Calculated properties

* Nb5Al (Cmmm), (010) surface, 20.4 Å film: BEEF-vdW work function φ 4.90 eV
* Au2BaMg, thin film exposing the (11-20) face, thickness t ≈ 14 Å (ordered-cell indices), Cu substitution at the outermost Au sites: r²SCAN electronic DOS in a window of about ±0.2 eV centered on the Fermi energy 0.546 states/eV per atom
* Mg8Au3Sn2 (Cmmm): MACE-MPA-0 (machine-learned potential) isotropic shear modulus μ (Hill approximation) 20.64 GPa, E_Hill 53.93 GPa, VRH Poisson's ratio 0.306, longitudinal sound velocity v_l (polycrystalline) 3.607 km s⁻¹, speed of sound (shear waves, polycrystal) 1.905 km s⁻¹, Debye temperature from elastic constants 223.1 K
* BaCaMnTe3 (Cmcm), neutral Ca-on-Ba antisite, 36-atom cell, from the pure elements: r²SCAN (remark: not the ground state) formation energy 1.11 eV
* potassium tetrachloroaurate (P21/c, No. 14), neutral gold vacancy (site 2 of 2), 24-atom supercell, referenced to the pure elements: AM05 (remark: doubtful: it includes the strain energy of another functional's geometry) formation energy 2.64 eV
* MgRhZnZr (F-43m, No. 216), (110) surface plane, 9.1 Å thick film: r²SCAN electronic DOS in a window of about ±0.2 eV centered on the Fermi energy 0.705 states/eV per atom
* GeMoRh6 (P4/mmm, No. 123): vdW-DF3-opt1 volume 13.9 Å³/atom
* FeMnSnTa (F-43m, No. 216): r²SCAN harmonic mean of the directional hole effective masses 0.521 m_0
* Ir3Pt (I4/mmm): HSE06 (remark: doubtful: it includes the strain energy of another functional's geometry) ΔE_f 0.08 eV/atom
* AgAuGaSc (F-43m, No. 216), (110) surface plane, 4.6 Å thick film: r²SCAN avg. NN distance r_NN 2.739 Å, z_max − z_min of the slab's atomic positions 3.104 Å, minimum distance between any two atoms 2.684 Å
* W3MoSe6Te2 (Pmm2), I substituting for Te, 1 in 4: LDA (remark: doubtful: it includes the strain energy of another functional's geometry) energy of substitution 0.67 eV
* Ge5Hf10Mo (C2/m, No. 12), dopants on nearby sites: r²SCAN electronic DOS in a window of about ±0.4 eV centered on the Fermi energy 0.584 states/eV per atom